First-principles data

compound, symmetry, case, method, average nearest-neighbour interatomic distance [angstrom], separation of the film's two opposite outermost atomic planes [angstrom], shortest interatomic distance [angstrom]
Co5NiGa6, Cmmm, "(010) surface, 18.1 Å film", PBEsol, 2.434, 16.48, 2.364